Relaxed structures from a DFT study of the reaction Si2H6* → SiH3SiH2* + H* on Si-terminated tetragonal MoSi2(112) precovered with 16.9 F per nm²

They can include metastable forms and reference structures, such as a clean host or a free molecule. Learned potentials proposed many of the starting structures, and made any amorphous part.

A slab (F21Mo24Si60), relaxed in rev-vdW-DF2 with the first 48 atoms held:
105
Lattice="12.8556 0 0 -3.222 9.6417 0 0 0 27.5" pbc="T T F"
Si 3.178 3.18 6
Si 9.606 3.18 6
Si -0.039 6.394 6
Si 6.389 6.394 6
Si 3.172 9.608 6
Si 9.6 9.608 6
Si 5.609 2.397 6.673
Si 12.036 2.397 6.673
Si 2.392 5.611 6.673
Si 8.82 5.611 6.673
Si -0.825 8.825 6.673
Si 5.603 8.825 6.673
Mo 1.581 1.583 7.321
Mo 8.009 1.583 7.321
Mo 4.793 4.797 7.321
Mo 11.22 4.797 7.321
Mo 1.576 8.011 7.321
Mo 8.004 8.011 7.321
Si 3.982 0.769 7.968
Si 10.41 0.769 7.968
Si 0.765 3.983 7.968
Si 7.193 3.983 7.968
Si 3.977 7.197 7.968
Si 10.404 7.197 7.968
Si 3.196 3.199 8.641
Si 9.624 3.199 8.641
Si -0.02 6.413 8.641
Si 6.407 6.413 8.641
Si 3.191 9.627 8.641
Si 9.619 9.627 8.641
Mo 5.597 2.385 9.289
Mo 12.024 2.385 9.289
Mo 2.38 5.599 9.289
Mo 8.808 5.599 9.289
Mo -0.836 8.813 9.289
Mo 5.591 8.813 9.289
Si 1.57 1.571 9.937
Si 7.997 1.571 9.937
Si 4.781 4.785 9.937
Si 11.209 4.785 9.937
Si 1.564 7.999 9.937
Si 7.992 7.999 9.937
Si 4 0.787 10.609
Si 10.428 0.787 10.609
Si 0.784 4.001 10.609
Si 7.212 4.001 10.609
Si 3.995 7.215 10.609
Si 10.423 7.215 10.609
Mo 3.163 3.163 11.24
Mo 9.598 3.189 11.233
Mo -0.033 6.389 11.224
Mo 3.173 9.6 11.231
Mo 9.595 9.6 11.203
Mo 6.38 6.4 11.262
Si -0.797 8.736 11.844
Si 5.554 2.338 11.993
Si 11.952 2.41 11.981
Si 8.792 5.582 11.987
Si 5.569 8.797 12.041
Si 2.316 5.533 12.051
Si 8 1.597 12.435
Si 4.757 4.787 12.426
Si 1.611 8.007 12.442
Si 1.513 1.571 12.497
Si -1.597 4.84 12.487
Si 8.026 8.048 12.5
Mo -2.414 7.234 13.139
Mo 3.994 0.751 13.242
Mo 10.444 0.856 13.232
Mo 7.219 4.043 13.194
Mo 0.764 3.952 13.269
Mo 4.005 7.244 13.255
Si 9.511 9.588 13.71
Si 5.879 5.835 14.201
Si -1.078 9.084 14.243
Si 9.097 2.685 14.257
Si -0.509 6.009 14.357
Si 2.581 2.417 14.482
Si 2.546 8.95 14.453
F 0.663 7.056 14.899
F 6.119 3.145 14.989
Si 8.539 5.116 15.011
F 9.352 6.56 15.01
F 9.345 0.037 15.1
Si 5.275 1.733 15.075
F -0.265 2.979 15.126
F 10.013 4.174 15.063
Si 2.057 4.943 15.118
F 3.067 6.248 15.07
Si 5.39 8.201 15.114
F 6.744 0.79 15.203
F 6.914 7.45 15.233
F 3.477 3.867 15.313
Si 11.604 1.678 15.432
F 8.51 2.378 15.74
F 5.482 5.487 15.743
F -1.033 5.62 15.839
F 2.035 1.947 15.934
F 2.201 8.566 15.983
F 12.505 0.565 16.21
F 8.118 5.064 16.536
F 4.846 1.764 16.602
F 1.613 4.949 16.639
F 4.885 8.146 16.616
F 10.824 2.223 16.709
